Computed values

When trigonal Ga6As5Sb (space group No. 156) is calculated with LDA (remark: doubtful: it includes the strain energy of another functional's geometry), the formation energy is -0.3 eV per atom.